lithium ditungstate (space group P-1, triclinic); r2SCAN, on the structure from r2SCAN; ε∞ (r2SCAN) 3.48
zincospiroffite (Zn2Te3O8); r2SCAN, on the structure from r2SCAN; ε∞ (r2SCAN) 4.06
FeSi-type ruthenium monosilicide; r2SCAN, on the structure from r2SCAN0; ε∞ (r2SCAN) 34.06
Ba2CuScO4 (space group P4/mmm, tetragonal); r2SCAN, on the structure from r2SCAN; ε∞ (r2SCAN) 4.45
AgGa5S8 (space group P-4, tetragonal); r2SCAN, on the structure from HSE06; ε∞ (r2SCAN) 6.01
CdAlSbTe (space group R3m, rhombohedral); r2SCAN, on the structure from HSEsol; ε∞ (r2SCAN) 8.89
SnAs4O12 (space group Pbcn, orthorhombic); r2SCAN, on the structure from r2SCAN; ε∞ (r2SCAN) 3.13
CsTlCaO3 (space group Cmcm, orthorhombic); r2SCAN, on the structure from r2SCAN0; ε∞ (r2SCAN) 3.97
TlTbZnTe3 (space group Cmcm, orthorhombic); r2SCAN, on the structure from r2SCANh; ε∞ (r2SCAN) 8.49
BaBe3O4 (space group P-62c, hexagonal); r2SCAN, on the structure from HSE06; ε∞ (r2SCAN) 3.19
indium titanate (space group Pnma, orthorhombic); r2SCAN, on the structure from r2SCANh; ε∞ (r2SCAN) 4.94